When ordered Cd0.5Hg0.5Se in P3m1 (+2.4% strain applied along the [1-100] axis) is calculated with Stillinger-Weber (force field) (remark: without LO-TO splitting), the top optical phonon is 247 cm-1.